Computed values

| Crystal | Space group | System | Method | Remark | N_p↑ − N_p↓ in the atom's PAW sphere [electrons] |
|---|---|---|---|---|---|
| α-quartz silica | P3₂21, No. 154 | Ge_Si–P_Si complex, charge 0, spin 1/2, about C1 symmetry, nucleus: O with 1 P at 1.49 Å and 1 Ge at 2.12 Å, 2.12 Å from the atom with the most spin | DFT-HSE06 | this charge is never the stable one | 0.100 |
| α-alumina | R-3c, No. 167 | Oᵢ defect, charge +2, spin 1, about C1 symmetry, nucleus: O with 1 O at 1.33 Å and 3 Al at 1.88 to 2.18 Å, 1.33 Å from the atom with the most spin | DFT-HSE06 | a lower, rearranged state exists; the ground state is unsure | 0.215 |